Simulation summary

## Co4Fe3(107) surface (I4/mmm, No. 139)
r²SCAN results
surface energy: 2.68 J/m²

## Fe2TiSb (Fm-3m), (221) surface
r²SCAN results
surface energy: 1.65 J/m²

## CaK2Te5Y2(10-17) surface (R3m, No. 160)
r2SCAN+rVV10 results
surface energy: 0.50 J/m²

## GeRaTe4Tl2(011) surface (P2_1/c, No. 14)
r²SCAN results
surface energy: 0.20 J/m²